First-principles data

surface reaction MoO2F2(ads) + Zn(ads) → MoO2F(ads) + ZnF(ads) on Mo(110) bearing 14.3 preadsorbed Zn per nm², periodic surface cell of 1.12 square nanometres | harmonic transition-state theory on r2SCAN+rVV10//rev-vdW-DF2 (remark: the same calculation in rev-vdW-DF2 missed its lab check on clean surfaces' barriers; the barrier may be too low, as DFT didn't follow the whole path; only an estimate, as no saddle converged; may be too fast, as any rise to the separated fragments isn't counted) | log10 of the site-normalized forward rate constant in s⁻¹ at unit coverages, 200 °C 10.9 | log10 of the site-normalized forward rate constant in s⁻¹ at unit coverages, 300 °C 11.2 | log10 of the site-normalized forward rate constant in s⁻¹ at unit coverages, 400 °C 11.3
aluminum nitride, defect pair of a hydrogen interstitial defect and a scandium-on-aluminum substitution (H(i)–Sc(Al)), μ_tot(q = 0) = 1 μB, μ_tot(q = -1) = 0 μB | DD-r2SCAN (remark: one charge is never the lowest (negative U); such values missed their lab check) | emission linewidth at 0 K for electron capture by the 0 charge state 0.78 eV | emission FWHM at 0 K for hole capture in charge state -1 0.60 eV
gallium arsenide in F-43m, cubic, periodically ordered alloy containing 1 Sb_As per 8 As lattice sites, cell formula Ga8As7Sb, SG F-43m, charge 0, tensile axis [111], other σij = 0 | r2SCAN meta-GGA | separation of the gallium–arsenic neighbours most extended by the load at 12.5% applied tensile strain 2.799 Å | separation of the gallium–arsenic neighbours most extended by the load at 15% applied tensile strain 2.917 Å | separation of the gallium–arsenic neighbours most extended by the load at 16.2% applied tensile strain 2.981 Å | separation of the gallium–arsenic neighbours most extended by the load at 17.5% applied tensile strain 3.065 Å
gaseous GeMe3(NH2), name: aminotrimethylgermane | G0W0@ωB97X-D3(BJ)//ωB97X-D3(BJ) | binding energy of occupied level 7 counted down from the HOMO, degenerate levels counted once 14.5 eV | binding energy of occupied level 8 counted down from the HOMO, degenerate levels counted once 16.0 eV | binding energy of occupied level 9 counted down from the HOMO, degenerate levels counted once 16.6 eV
amorphous In-Zn oxide (In:Zn = 5:1), O atom (bonded to 2 In and 2 Zn at 1.99 to 2.19 Å), defect-free, quenched sample 3 | r2SCAN with semicore states (remark: such values missed their lab check; a learned potential made the glass) | nuclear quadrupole coupling constant C_Q of ¹⁷O 1.29 MHz
hydroxylated monoclinic ZrO2(001), with 7.5 bridging OH per nm², surface O atom (bonded to 2 Zr; accepting an H bond from N; 0.8 Å below the adsorbate-free surface's top heavy atom) beside reacted Hf(NMe2)4 (turned into C8H26HfN4 (with H2 from the slab, on O)), coverage 0.93 per nm² | r2SCAN on r2SCAN+rVV10 geometries (remark: other products may be lower) | Q_Bader of O (ground state) -1.27 e | O Bader charge (core-hole state, incl. hole charge) -0.79 e
bare Pd(111) surface, intact adsorbed SiMe2(NMe2)2, surface coverage 0.95 nm⁻² | r2SCAN on r2SCAN+rVV10 geometries | surface work function in the presence of the adsorbate 3.42 eV
amorphous GaZnO_x (Ga/Zn = 1/5), O atom (bonded to 1 Ga and 2 Zn; 2.88 Å from the defect) at an O vacancy holding two H (charge +2; as one H on metal and a hydroxyl; the missing O was bonded to 1 Ga and 3 Zn; nearest metals Ga at 1.7 Å, Zn at 2.1 Å, Zn at 2.1 Å, Zn at 2.3 Å and Zn at 3.4 Å) | LAK on r2SCAN geometries (remark: such values missed their lab check; a learned potential made the glass) | nuclear quadrupole coupling constant C_Q of ¹⁷O 3.45 MHz